- MnFe2Co (space group P2/m), +2% biaxial strain in the (001) plane, other dimensions held: PBE net magnetization 2.12 μ_B/atom
- Zn<sub>2</sub>GaInNi<sub>4</sub> (space group Pmmm): PET-OMat-S (machine-learned potential) wavenumber of the lowest-lying optical phonon at the Brillouin zone centre (negative if imaginary) 67.86 cm^-1
- α-cristobalite silicon dioxide (space group P4<sub>1</sub>2<sub>1</sub>2), +2% strain applied along the [001] axis: Tersoff (force field) wavenumber of the lowest-lying optical phonon at the Brillouin zone centre (negative if imaginary) -41.61 cm^-1
- Ti2TaNbB8 (space group Pmmm), -1.5% biaxial strain in the (100) plane: PBEsol lattice parameter a 3.075 Å, cell length b 5.217 Å, c lattice constant 6.363 Å, theoretical density 7.418 g/cc, average nearest-neighbor distance 1.946 Å, d<sub>min</sub>(Nb–first shell) 2.393 Å